{"formula": "zinc-blende cadmium selenide(110) surface", "case": "t_film = 6.5 Å", "xc": "r²SCAN+rVV10", "remark": "doubtful: it includes the strain energy of another functional's geometry", "surface energy γ [J/m2]": 0.49}
{"formula": "Cu4 Er1 Pd1", "sg": "F-43m, no. 216", "case": "Zn at the Pd position, substituted fraction x = 1/4", "xc": "r²SCAN", "remark": "doubtful: the cells may be in different spin or electronic states, so their differences needn't come from the stated change", "density of states within about 0.4 eV of the Fermi energy [states/eV per atom]": 0.593, "spin polarisation near the Fermi level [%]": -23.09, "total magnetic moment per cell [μ_B]": 12.37, "largest local spin magnetic moment μ_spin [μ_B]": 2.988}
{"formula": "Co5 Fe2 Ni1 Pd4", "sg": "Cm, no. 8", "xc": "EAM (force field)", "transverse acoustic velocity v_T in polycrystalline form [km/s]": 2.298, "Debye temperature from elastic constants [K]": 331.1}
{"formula": "Mg2 Pb3 S4 Se1(11-20) surface", "sg": "R-3m, no. 166", "case": "t_film = 8.0 Å", "xc": "HSE", "remark": "doubtful: the cells may differ in a second way, such as a distortion that only some of them made, so their differences needn't come from the stated change", "IP [eV]": 5.46}
{"formula": "ordered YTe0.5Se0.5(11-20) surface", "sg": "P63/mmc, no. 194", "case": "t_film = 10.2 Å", "xc": "r²SCAN", "work function Φ [eV]": 2.80}
{"formula": "Ba2LaCo2TaO8", "sg": "P4/mmm", "case": "neutral O vacancy (next to 2 Co), 28-atom cell", "xc": "r²SCAN+rVV10", "density of states within about 0.4 eV of the Fermi energy [states/eV per atom]": 0.170, "spin polarisation near the Fermi level [%]": -61.58, "total magnetic moment per cell [μ_B]": 9.699, "largest local spin magnetic moment μ_spin [μ_B]": 2.374}
{"formula": "Ta3Nb2C5", "sg": "Immm", "case": "neutral Ta vacancy (site 1 of 2), 50-atom cell", "xc": "r²SCAN", "mean outward NN displacement Δr around the defect [angstrom]": 0.051, "maximum atomic displacement in the host lattice [angstrom]": 0.099}
{"formula": "Ge1 Se1 Sn1 Te1(010) surface", "sg": "Cc, no. 9", "case": "t_film = 12.6 Å", "xc": "HISS", "calculated E_g^dir [eV]": 0.963}
{"formula": "Cd2 Cl6 Mg1", "case": "neutral Cl monovacancy (next to 1 Cd and 2 Mg) in a sheet, calculated in a cell of 27 atoms", "xc": "MS1", "total magnetic moment per cell [μ_B]": 1, "largest local spin magnetic moment μ_spin [μ_B]": 0.290}
{"formula": "B11 TiAu", "sg": "P4/nmm, no. 129", "case": "Re at the Ti position, substituted fraction x = 1/16", "xc": "LDA", "density of states within about 0.4 eV of the Fermi energy [states/eV per atom]": 0.665}
{"formula": "monoclinic WO3", "sg": "P21/c", "case": "Y substituting for W (site 2 of 2), 1 in 8", "xc": "r²SCAN", "remark": "doubtful", "substitution energy [eV]": 3.76}
{"formula": "SnSi3C2Ge2", "sg": "P3m1", "case": "neutral C vacancy (site 1 of 4), 48-atom cell, from the pure elements", "xc": "MACE-MPA-0 (machine-learned potential)", "formation enthalpy [eV]": -0.15}
{"formula": "Hg1 In4 Se1 Te2", "sg": "P2/m, no. 10", "xc": "r²SCAN", "length of lattice vector a [angstrom]": 7.246, "b [angstrom]": 4.354, "c-axis length [angstrom]": 7.619}
{"formula": "Zr3In2Al", "sg": "P4/mmm", "xc": "GGA-PBEsol", "min. optical phonon freq. at Γ (imag. as negative) [cm-1]": 78.28}
{"formula": "Nb1 O4 Rh1(010) surface", "sg": "P2/c, no. 13", "case": "t_film = 5.7 Å", "xc": "HSE", "calculated E_g^dir [eV]": 2.852}
{"formula": "Ba3 La2 O6 Sr1", "sg": "C2, no. 5", "xc": "MACE-MPA-0 (machine-learned potential)", "E_f [eV per atom]": -2.75}